Computed values

| Crystal | Symmetry | System | Method | Remark | Result |
|---|---|---|---|---|---|
| a-InGaZnO4 at a low density of 4.75 g/cm³ | - | Zn atom (bonded to 4 O; 3.71 Å from the defect) at an O vacancy holding one H (charge +1; as H on metal; the missing O was bonded to 2 Ga and 1 Zn; nearest metals Zn at 2.0 Å, Ga at 2.5 Å, Ga at 3.3 Å, In at 3.6 Å and In at 3.7 Å) | r2SCAN | not checked against measurements; a learned potential made the glass; includes a lasting rearrangement of the glass; without the cell's charged background, about 0.2 eV higher per unit of positive charge; with the core hole its sign may differ | initial-state ΔBE(Zn 1s) vs. the Zn mean in the defect-free film 0.25 eV; initial-state Zn 1s core-level shift (CLS) from the same atom's binding energy in the pristine structure -0.17 eV |
| gaseous RuH(PF3)4 | - | name: hydridotetrakis(trifluorophosphine)ruthenium | ωB97X-D3(BJ) | - | r(Ru-H) 1.640 Å; shortest Ru–P bond length (central atom to ligand) 2.171 Å; longest Ru(center)–P(ligand) distance 2.222 Å; minimum H-Ru-P angle 79 deg; widest H–Ru–P angle 172 deg; smallest angle between two Ru–P bonds at the same Ru atom 96 deg |
| Pt | Fm-3m | Nb_Pt at the (111) intrinsic stacking fault | RPBE on r2SCAN geometries | not checked against measurements | E_seg at the site nearest the fault plane, negative for binding -0.081 eV |
| α-quartz SiO2 | - | (S_O–C_Si) defect complex, charge 0, atom: Si with 3 O at 1.61 to 1.62 Å and 1 S at 2.09 Å, 2.1 Å from the defect | r2SCAN | - | ground-state Bader charge of Si 3.11 e; Si Bader charge variation ΔQ with respect to the perfect lattice -0.12 e |